DFT results

Task: estimate the rVV10 result for BiCu<sub>4</sub>Ag<sub>2</sub>AsSe<sub>8</sub> (space group #38).
Answer: heat of formation -0.10 eV per atom